First-principles data

According to ωB97M-V/SMD//B3LYP-D4, the aqueous cleavage of the Si-O bond of SiF2-O in the ring SiF2O(SiH2O)4 (a cluster model of SiO2) by water (helped by H3PO4) (3 further explicit waters, etchant at 1 mol/L, associative path) (remark: this method missed its lab check; in ωB97M-V/SMD it lies below a neighboring minimum, so is no barrier from that side) has a TS2 free energy referenced to the free reactants (H-transfer step, T = 25 °C) of 44.6 kJ mol⁻¹.